Relaxed structures from a DFT study of B on Be's site in BeO (P63mc)

They can include metastable forms, forms that only their symmetry keeps from distorting, and reference structures, such as a clean host or a free molecule. Many lattices were held, and may come from another functional. Learned potentials proposed many of the starting structures, and made any amorphous part.

A supercell with the defect (1 B, 51 Be and 52 O atoms, charge -1), relaxed in r2SCAN:
104
Lattice="2.6907 -9.321 0 -9.4176 2.3303 0 0 -4.6605 -8.7411" pbc="T T T"
Be -6.71 -10.101 -8.719
Be -4.029 -10.102 -8.724
Be -1.346 -10.097 -8.74
Be 1.351 -10.09 -8.732
Be -5.373 -7.758 -8.717
Be -2.695 -7.768 -8.738
Be -6.726 -5.432 -8.728
Be -1.349 -5.441 -8.739
Be -8.067 -3.113 -8.726
O 0.007 -12.437 -7.098
O -6.726 -10.108 -7.077
O -4.037 -10.106 -7.081
O -1.344 -10.113 -7.111
O 1.337 -10.105 -7.092
O -5.394 -7.764 -7.078
O -2.718 -7.763 -7.109
O -0.029 -7.78 -7.12
O -6.748 -5.438 -7.085
O -4.051 -5.432 -7.099
O -1.358 -5.444 -7.097
O -8.081 -3.128 -7.082
O -5.356 -3.101 -7.134
Be -2.685 -10.875 -6.553
Be -0.01 -10.881 -6.555
Be 1.294 -8.548 -6.57
Be -0.028 -6.256 -6.568
Be -2.714 -6.223 -6.554
Be -6.694 -3.87 -6.576
Be -4.032 -3.887 -6.559
Be -1.376 -8.555 -6.512
Be -6.736 -8.548 -6.541
Be -4.052 -8.547 -6.537
Be -5.412 -6.205 -6.513
Be -1.343 -3.897 -6.549
Be -8.073 -1.582 -6.509
O -1.51 -8.625 -4.962
O -6.564 -3.8 -4.987
O -0.017 -10.908 -4.91
O 1.192 -8.599 -4.947
O -6.763 -8.544 -4.898
O -4.099 -8.548 -4.902
O -0.113 -6.316 -4.945
O -5.418 -6.205 -4.89
O -2.735 -6.221 -4.911
O -4.002 -3.89 -4.909
O -1.339 -3.915 -4.903
O -8.079 -1.574 -4.891
O -5.382 -1.561 -4.91
Be -1.365 -10.064 -4.406
Be 1.295 -10.11 -4.374
Be -2.701 -7.801 -4.405
Be -5.418 -7.741 -4.372
Be -4.077 -5.45 -4.377
Be -1.379 -5.485 -4.377
Be -5.318 -3.076 -4.383
Be -2.678 -3.125 -4.376
Be 0.019 -3.139 -4.374
Be -6.75 -0.796 -4.385
Be -6.911 -5.22 -4.256
Be -7.972 -3.39 -4.256
B 0.663 -7.392 -4.175
O 0.048 -7.742 -2.785
O 1.348 -10.084 -2.716
O -5.378 -7.767 -2.707
O -2.687 -7.762 -2.728
O -4.019 -5.436 -2.713
O -1.327 -5.443 -2.722
O -5.361 -3.101 -2.709
O -2.68 -3.107 -2.718
O 0.004 -3.099 -2.713
O -6.713 -0.765 -2.716
O -4.026 -0.775 -2.729
O -6.661 -5.437 -2.619
O -8.035 -3.054 -2.625
Be -1.337 -8.541 -2.267
Be -4.027 -8.541 -2.196
Be 1.394 -8.539 -2.16
Be -5.348 -6.221 -2.164
Be -2.68 -6.216 -2.197
Be 0.031 -6.178 -2.166
Be -4.027 -3.886 -2.182
Be -1.337 -3.883 -2.192
Be -8.056 -1.523 -2.173
Be -5.373 -1.545 -2.191
Be -2.691 -1.548 -2.194
Be 0.004 -1.548 -2.189
Be -6.699 -3.872 -2.129
O -1.324 -8.537 -0.578
O 1.351 -8.543 -0.526
O -5.364 -6.224 -0.506
O -2.685 -6.209 -0.546
O 0.006 -6.216 -0.533
O -6.713 -3.878 -0.495
O -4.037 -3.886 -0.529
O -1.349 -3.886 -0.545
O -2.692 -1.552 -0.541
O -8.071 -1.538 -0.517
O -5.38 -1.548 -0.532
O -0.003 -1.549 -0.535
O -6.719 0.778 -0.535
Be -2.672 -7.763 -0.027
Be 0.004 -7.769 0
Be -0.01 -3.108 -0.002
Be -4.037 -0.768 -0.009

A supercell with the defect (1 B, 51 Be and 52 O atoms, charge -1), relaxed in HSE06:
104
Lattice="2.6907 -9.321 0 -9.4176 2.3303 0 0 -4.6605 -8.7411" pbc="T T T"
Be -6.71 -10.101 -8.72
Be -4.029 -10.101 -8.725
Be 1.35 -10.09 -8.732
Be -5.374 -7.759 -8.718
Be -2.695 -7.768 -8.74
Be -6.726 -5.433 -8.728
Be -1.348 -5.441 -8.738
Be -8.067 -3.113 -8.726
O 0.007 -12.437 -7.097
O -6.727 -10.106 -7.078
O -4.036 -10.105 -7.083
O -1.345 -10.113 -7.112
O 1.337 -10.104 -7.091
O -5.394 -7.764 -7.08
O -2.718 -7.763 -7.11
O -0.028 -7.78 -7.118
O -6.747 -5.438 -7.085
O -4.05 -5.432 -7.1
O -1.356 -5.444 -7.095
O -8.08 -3.127 -7.082
O -5.356 -3.101 -7.134
Be -2.686 -10.876 -6.554
Be -0.01 -10.88 -6.555
Be 1.296 -8.547 -6.568
Be -0.025 -6.255 -6.566
Be -2.712 -6.223 -6.554
Be -6.696 -3.87 -6.577
Be -4.032 -3.887 -6.559
Be -1.379 -8.557 -6.515
Be -6.736 -8.547 -6.541
Be -4.051 -8.547 -6.538
Be -5.409 -6.206 -6.514
Be -1.342 -3.896 -6.549
Be -8.073 -1.578 -6.51
O -1.512 -8.628 -4.964
O -6.571 -3.804 -4.985
O -0.017 -10.906 -4.91
O 1.197 -8.591 -4.94
O -6.764 -8.541 -4.898
O -4.098 -8.547 -4.902
O -0.103 -6.315 -4.938
O -5.41 -6.208 -4.892
O -2.73 -6.221 -4.912
O -4.003 -3.89 -4.91
O -1.339 -3.915 -4.903
O -8.08 -1.565 -4.894
O -5.383 -1.564 -4.911
Be -1.368 -10.068 -4.406
Be 1.296 -10.108 -4.373
Be -2.703 -7.801 -4.406
Be -5.416 -7.741 -4.373
Be -4.074 -5.451 -4.378
Be -1.376 -5.484 -4.376
Be -5.321 -3.079 -4.383
Be -2.678 -3.125 -4.377
Be 0.019 -3.135 -4.375
Be -6.75 -0.795 -4.385
Be -6.921 -5.219 -4.251
Be -7.975 -3.401 -4.251
B 0.656 -7.396 -4.17
O 0.049 -7.742 -2.787
O 1.347 -10.083 -2.716
O -5.378 -7.767 -2.707
O -2.687 -7.762 -2.729
O -4.019 -5.436 -2.713
O -1.327 -5.442 -2.722
O -5.362 -3.101 -2.71
O -2.68 -3.107 -2.719
O 0.003 -3.098 -2.713
O -6.714 -0.765 -2.716
O -4.027 -0.776 -2.729
O -6.662 -5.438 -2.619
O -8.037 -3.054 -2.626
Be -1.338 -8.542 -2.265
Be -4.028 -8.541 -2.195
Be 1.394 -8.539 -2.16
Be -5.347 -6.222 -2.164
Be -2.68 -6.216 -2.197
Be 0.031 -6.178 -2.166
Be -4.027 -3.886 -2.183
Be -1.337 -3.883 -2.192
Be -8.057 -1.522 -2.173
Be -5.373 -1.546 -2.191
Be -2.691 -1.548 -2.194
Be 0.004 -1.547 -2.189
Be -6.701 -3.873 -2.131
O -1.324 -8.537 -0.579
O 1.35 -8.543 -0.525
O -5.364 -6.224 -0.506
O -2.685 -6.21 -0.547
O 0.006 -6.217 -0.533
O -6.714 -3.879 -0.495
O -4.037 -3.886 -0.53
O -1.349 -3.887 -0.545
O -2.692 -1.552 -0.541
O -8.071 -1.538 -0.518
O -5.38 -1.548 -0.533
O -0.003 -1.549 -0.535
O -6.719 0.778 -0.535
Be -2.672 -7.764 -0.027
Be 0.004 -7.769 0
Be -1.346 -5.438 0
Be -0.01 -3.107 -0.001
Be -4.036 -0.769 -0.01

A supercell with the defect (1 B, 51 Be and 52 O atoms, charge -1), relaxed in PBEsol:
104
Lattice="2.6907 -9.321 0 -9.4176 2.3303 0 0 -4.6605 -8.7411" pbc="T T T"
Be -6.71 -10.101 -8.721
Be -4.028 -10.101 -8.723
Be 1.351 -10.09 -8.734
Be -5.373 -7.758 -8.718
Be -2.694 -7.768 -8.739
Be -6.726 -5.432 -8.729
Be -1.349 -5.44 -8.739
Be -8.067 -3.114 -8.726
O 0.007 -12.436 -7.097
O -6.725 -10.108 -7.076
O -4.037 -10.106 -7.08
O -1.343 -10.11 -7.11
O 1.339 -10.105 -7.092
O -5.392 -7.763 -7.077
O -2.715 -7.764 -7.107
O -0.028 -7.78 -7.12
O -6.747 -5.438 -7.086
O -4.052 -5.432 -7.099
O -1.358 -5.443 -7.096
O -8.081 -3.128 -7.083
O -5.355 -3.099 -7.136
Be -2.684 -10.875 -6.552
Be -0.009 -10.88 -6.554
Be 1.296 -8.547 -6.571
Be -0.026 -6.254 -6.568
Be -2.713 -6.223 -6.553
Be -6.695 -3.87 -6.579
Be -4.033 -3.886 -6.558
Be -1.374 -8.554 -6.512
Be -6.734 -8.548 -6.541
Be -4.05 -8.547 -6.536
Be -5.41 -6.205 -6.514
Be -1.342 -3.896 -6.549
Be -8.072 -1.581 -6.51
O -1.498 -8.618 -4.955
O -6.567 -3.801 -4.989
O -0.017 -10.909 -4.909
O 1.192 -8.596 -4.945
O -6.763 -8.545 -4.897
O -4.098 -8.548 -4.9
O -0.111 -6.317 -4.943
O -5.425 -6.203 -4.887
O -2.737 -6.221 -4.91
O -4.003 -3.891 -4.909
O -1.339 -3.916 -4.903
O -8.079 -1.581 -4.889
O -5.38 -1.559 -4.909
Be -1.362 -10.066 -4.402
Be 1.296 -10.11 -4.372
Be -2.703 -7.799 -4.402
Be -5.419 -7.741 -4.37
Be -1.38 -5.484 -4.376
Be -4.08 -5.449 -4.375
Be -5.317 -3.077 -4.379
Be -2.677 -3.126 -4.374
Be 0.019 -3.138 -4.373
Be -6.747 -0.797 -4.383
Be -6.913 -5.226 -4.258
Be -7.978 -3.386 -4.259
B 0.652 -7.398 -4.172
O 0.045 -7.744 -2.787
O 1.347 -10.083 -2.717
O -5.378 -7.767 -2.707
O -2.689 -7.761 -2.728
O -4.019 -5.435 -2.713
O -1.326 -5.443 -2.723
O -5.361 -3.101 -2.71
O -2.679 -3.108 -2.718
O 0.003 -3.098 -2.713
O -6.712 -0.765 -2.716
O -4.026 -0.778 -2.729
O -6.659 -5.438 -2.619
O -8.036 -3.052 -2.625
Be -1.337 -8.541 -2.266
Be -4.027 -8.54 -2.195
Be 1.393 -8.536 -2.164
Be -5.345 -6.223 -2.161
Be -2.679 -6.214 -2.196
Be 0.034 -6.18 -2.17
Be -4.027 -3.886 -2.181
Be -1.336 -3.884 -2.192
Be -8.057 -1.519 -2.172
Be -5.373 -1.546 -2.19
Be -2.69 -1.549 -2.193
Be 0.003 -1.546 -2.189
Be -6.702 -3.873 -2.136
O -1.323 -8.537 -0.581
O 1.351 -8.542 -0.526
O -5.363 -6.224 -0.506
O -2.684 -6.208 -0.547
O 0.006 -6.216 -0.534
O -6.713 -3.879 -0.496
O -4.037 -3.886 -0.529
O -1.349 -3.886 -0.546
O -2.691 -1.552 -0.541
O -8.071 -1.537 -0.518
O -5.38 -1.549 -0.533
O -0.003 -1.548 -0.536
O -6.719 0.778 -0.536
Be -2.671 -7.763 -0.028
Be 0.004 -7.769 0
Be -1.344 -5.437 0.001
Be -0.01 -3.107 -0.003
Be -4.036 -0.768 -0.009

A supercell with the defect (1 B, 51 Be and 52 O atoms, charge -1), relaxed in RPBE:
104
Lattice="2.6907 -9.321 0 -9.4176 2.3303 0 0 -4.6605 -8.7411" pbc="T T T"
Be -6.71 -10.101 -8.721
Be -4.028 -10.101 -8.723
Be 1.351 -10.09 -8.735
Be -5.373 -7.758 -8.718
Be -2.694 -7.768 -8.739
Be -6.726 -5.432 -8.729
Be -1.349 -5.439 -8.74
Be -8.067 -3.114 -8.727
O 0.007 -12.437 -7.097
O -6.724 -10.108 -7.076
O -4.037 -10.106 -7.08
O -1.343 -10.11 -7.11
O 1.339 -10.106 -7.093
O -5.393 -7.763 -7.077
O -2.716 -7.764 -7.107
O -0.029 -7.78 -7.12
O -6.748 -5.438 -7.086
O -4.053 -5.432 -7.098
O -1.359 -5.443 -7.097
O -8.081 -3.129 -7.083
O -5.355 -3.099 -7.136
Be -2.684 -10.875 -6.552
Be -0.009 -10.88 -6.554
Be 1.297 -8.548 -6.572
Be -0.026 -6.254 -6.57
Be -2.713 -6.223 -6.553
Be -6.695 -3.87 -6.58
Be -4.033 -3.886 -6.558
Be -1.374 -8.553 -6.511
Be -6.734 -8.549 -6.541
Be -4.05 -8.547 -6.536
Be -5.411 -6.205 -6.513
Be -1.343 -3.896 -6.549
Be -8.072 -1.583 -6.509
O -1.494 -8.616 -4.954
O -6.566 -3.801 -4.989
O -0.017 -10.908 -4.909
O 1.196 -8.599 -4.947
O -6.762 -8.547 -4.896
O -4.099 -8.548 -4.9
O -0.112 -6.313 -4.945
O -5.428 -6.201 -4.886
O -2.738 -6.221 -4.91
O -4.003 -3.891 -4.909
O -1.339 -3.916 -4.903
O -8.079 -1.586 -4.887
O -5.38 -1.558 -4.909
Be -1.361 -10.064 -4.402
Be 1.297 -10.112 -4.372
Be -2.702 -7.799 -4.402
Be -5.419 -7.741 -4.37
Be -1.381 -5.483 -4.376
Be -4.081 -5.45 -4.376
Be -5.317 -3.076 -4.379
Be -2.677 -3.126 -4.375
Be 0.019 -3.14 -4.373
Be -6.748 -0.798 -4.383
Be -6.913 -5.225 -4.259
Be -7.977 -3.386 -4.259
B 0.658 -7.394 -4.171
O 0.042 -7.746 -2.784
O 1.347 -10.083 -2.717
O -5.378 -7.767 -2.707
O -2.688 -7.761 -2.728
O -4.018 -5.435 -2.713
O -1.326 -5.442 -2.724
O -5.361 -3.101 -2.711
O -2.679 -3.108 -2.718
O 0.003 -3.097 -2.713
O -6.712 -0.765 -2.716
O -4.026 -0.777 -2.729
O -6.659 -5.439 -2.619
O -8.036 -3.051 -2.626
Be -1.338 -8.542 -2.265
Be -4.027 -8.54 -2.195
Be 1.393 -8.536 -2.165
Be -5.345 -6.223 -2.161
Be -2.679 -6.214 -2.197
Be 0.033 -6.18 -2.17
Be -4.027 -3.886 -2.181
Be -1.336 -3.884 -2.193
Be -8.057 -1.519 -2.172
Be -5.373 -1.546 -2.191
Be -2.69 -1.548 -2.193
Be 0.003 -1.546 -2.189
Be -6.702 -3.873 -2.136
O -1.324 -8.538 -0.58
O 1.351 -8.542 -0.526
O -5.363 -6.224 -0.506
O -2.685 -6.208 -0.547
O 0.005 -6.216 -0.534
O -6.713 -3.879 -0.496
O -4.037 -3.886 -0.529
O -1.349 -3.886 -0.546
O -2.692 -1.552 -0.541
O -8.071 -1.537 -0.518
O -5.38 -1.549 -0.533
O -0.003 -1.548 -0.536
O -6.719 0.778 -0.536
Be -2.671 -7.763 -0.028
Be 0.004 -7.769 -0.001
Be -1.344 -5.436 0
Be -0.011 -3.107 -0.003
Be -4.037 -0.768 -0.009
